| formula | space group | case | method | remark | electron effective mass m* [m_0] | observed |
|---|---|---|---|---|---|---|
| Ba2BiTaO6 | Pmm2 | -1% uniaxial strain along [010] | rSCAN | doubtful | 1.14 | - |
| Cd4ZnSe3STe | C2 | C2 order with 50% unlike pairs | r2SCAN | - | 0.10 | - |
| C12H8N2O4 | P-1, no. 2 | at 1 GPa | HSEsol | - | 0.89 | - |
| Cs2PdF3Cl | Amm2 | - | PBEsol | doubtful | 2.34 | - |
| CsLiHgTe2 | I-4m2, no. 119 | - | LDA | - | 0.10 | - |
| PbH3F | Pnma, no. 62 | - | rev-vdW-DF2 | - | 0.53 | - |
| vacancy-ordered double perovskite cesium tellurium bromide | - | +1.5% uniaxial strain along [001], other dimensions held | r2SCAN | - | 0.47 | - |
| C8H8BrNO2 | P21 | +6.75% shear strain between [100] and [010] | r2SCAN+D3(BJ) | doubtful | 4.67 | - |
| K4Au2PBi | Amm2, no. 38 | +1% uniaxial strain along [100] | LAK | - | 0.43 | - |
| Pb4MnSe2Te3 | I4mm, no. 107 | - | r2SCAN | not the ground state | 0.31 | - |
| gamma-tellurium dioxide | - | +4.5% shear strain between [010] and [100] | HSE06 | - | 0.69 | - |
| Al5InP2As4 | P3m1, no. 156 | - | PBEsol | - | 0.33 | - |
| Cs2NiBr5 | P4/mmm, no. 123 | - | HSE06 | doubtful | 2.84 | - |
| BeZnSiGeAs4 | P1, no. 1 | - | AK13 | doubtful | 0.24 | - |
| CdP2 | Pna21 | at 1 GPa | r2SCAN | - | 0.50 | - |
| Sn5CdSe6 | C2/m, no. 12 | - | r2SCAN | doubtful: the gap is so narrow that the bands may be inverted | 0.21 | - |
| Sc2Se2S | R3m, no. 160 | - | HSE06 | - | 0.63 | - |
| strontium selenide | Pm-3m, no. 221 | on the lattice of BaSe | GLLB-SC | - | 0.44 | - |
| C7H8As2O2 | Cc, no. 9 | - | AK13 | doubtful | 0.91 | - |
| fcc Ar | Fm-3m | - | rVV10 | - | 0.54 | electron mass = 0.45 m_e (solid, from Wannier series of methyl iodide impurity, impurity absorption spectra) |
| ordered Ga0.6Al0.4P0.8As0.2 | R3m, no. 160 | +1% biaxial strain in the (0001) plane | r2SCAN | - | 0.36 | - |
| C16H4F6P2Se2 | P-1, no. 2 | at 6 GPa | GLLB-SC | - | 3.09 | - |
| Cs2NbO3F | I4mm | - | r2SCAN | doubtful | 0.47 | - |
| gallium(III) sulfide | Cm, no. 8 | - | r2SCAN | - | 0.35 | - |